Simulation summary

PbSe6TeZr (space group #8) by M06-SX → calculated bandgap 0.00 eV